Ce2Ge2In (P4/mbm)
functional: DFT (PBEsol)
formation energy per atom: -0.64 eV/atom

Ag2CaZn2 (I4/mmm)
functional: r2SCAN meta-GGA
formation energy per atom: -0.20 eV/atom